Computed values

crystal & space group & theory & formation energy from the elements [eV per atom] \\
\hline
YAlAs2 & Amm2 & r2SCAN+rVV10 & -1.17 \\